Simulation summary

Task: estimate the PBEsol+DMFT result for the (110) Ni2PtRh surface in P4mm (thickness t = 3.8 Å).
Answer: largest screened d-shell local moment in the paramagnetic phase 0.509 μB, highest instantaneous on-site magnetic moment of the d electrons 1.321 μB and quasiparticle mass renormalization 1.873

Q: What does MS1 give for the Ru_Ir defect in Ir2TaTi5 in P-4m2 (substituted fraction x = 1/8)?
A: The D(E) averaged from about 0.4 eV below to about 0.4 eV above EF is 1.127 states/eV per atom.

Task: estimate the HSE06 result for a film with its surfaces parallel to the (100) planes of Zn2Mg2Ca3 (~11 Å thick, indexed on the ordered crystal's axes, outermost Mg replaced by In).
Answer: D(E) averaged from about 0.2 eV below to about 0.2 eV above EF 0.677 states/eV per atom

Q: What does OFR2 give for the (110) SnNiRhHf surface in F-43m (thickness t = 9.0 Å) (remark: doubtful: it includes the strain energy of another functional's geometry)?
A: The surface formation energy is 1.51 J m-2.